Formula & Case & Theory & Remark & Result \\
\hline
hydroxylated (010) surface of β-Ga$_{2}$O$_{3}$ with terminal and bridging OH densities of 5.8 and 5.8 nm⁻², respectively & reaction O-H* + WF6 → O-WF5* + HF (first ligand exchange), 1.37 nm² surface cell & r2SCAN+rVV10 & - & zero-point correction to the transition-state energy (relative to the separated reactants) -0.06 eV; zero-point correction to the reaction energy (from the separated reactants to the separated products) -0.07 eV \\
hydroxylated ($\bar{1}$11) surface of monoclinic HfO$_{2}$, bearing 2.3 terminal and 2.3 bridging OH groups per square nanometre & reaction W(CO)6 → W(CO)5* + CO (neutral ligand's displacement), 1.31 nm² surface cell & r2SCAN+rVV10 & - & zero-point correction to the transition-state energy (relative to the separated reactants) -0.01 eV; zero-point correction to the reaction energy (from the separated reactants to the separated products) -0.06 eV \\
vitreous ZnSnO$_{3}$ & reaction Sn-O + NH3 → Sn-NH2 + H-O of one molecule with one Sn-O bond, one scissile bond (1.96 Å, chosen for a low TS), attacked Sn center bound to 5 O, leaving-group O to 1 Sn and 2 Zn at 110° and 112° to the scissile bond & r2SCAN+rVV10 & a learned potential made the glass; other bonds change too; rough, as the saddle's unstable mode wasn't resolved; the attacked bond doesn't fully break; includes a lasting rearrangement of the glass; a higher saddle may lie on the way & zero-point correction to the transition-state energy (relative to the free gas and the empty glass) 0.08 eV \\
amorphous TiSi2O6 & reaction Ti-O + NH3 → Ti-NH2 + H-O of one molecule with one Ti-O bond, at one 1.82 Å bond picked for a low transition state, with the attacked Ti bonded to 6 O, and the leaving O to 1 Si and 1 Ti at an angle of 140° to the bond & r2SCAN+rVV10 & a learned potential made the glass; other bonds change too; the attacked bond doesn't fully break & zero-point correction to the transition-state energy (relative to the free gas and the empty glass) 0.04 eV; zero-point correction to the reaction energy (from the free gas and the empty glass) 0.12 eV \\